Calculated properties

Formula  Case  Functional  Remark  Result
SiH3SiHSiH3 adsorbed on Si-terminated C54-TiSi2(111) precovered with 3.9 (Cp) per nm²  1.82 nm² of surface per periodic cell  r2SCAN+rVV10//rev-vdW-DF2  the same calculation in rev-vdW-DF2 missed its lab check on clean surfaces; the layer rearranges into a higher form than its reference, and a lower one may exist; the layer has a lower arrangement that the search missed  formation energy with SiH$_{4}$(g) and H$_{2}$(g) as reference states 0.84 eV
CH$_{2}$CH$_{2}$I adsorbed on Ir(111) precovered with hexafluoroacetylacetonate at 1.9 per nm²  1.61 nm² cell, hfac: hexafluoroacetylacetonate  RPBE//rev-vdW-DF2  the same calculation in rev-vdW-DF2 missed its lab check on clean surfaces  formation energy E$_{f}$ with respect to gaseous CH$_{4}$, HI and H$_{2}$ 2.39 eV